According to PET-MAD-S 1.6 (machine-learned potential), cubic copper nitride (-3.6% uniaxial strain parallel to [001]) has a lowest zone-center optical phonon frequency (negative if imaginary) of 72.55 cm-1.

At the PET-OMAD-S (machine-learned potential) level, ZrTiO4 in Cm (-0.8% uniaxial strain along [010]) shows an average volume per atom of 13.3 Å^3/atom.